Simulation summary

formula; case; functional; remark; E_mix (reference: Ta2Nb2TeSe7 and Ta2V2TeSe7 sheets of the same type) [meV/atom]
Ta2NbVTeSe7; free-standing 2D crystal; RPBE; doubtful: it includes the strain energy of another functional's geometry; 1.664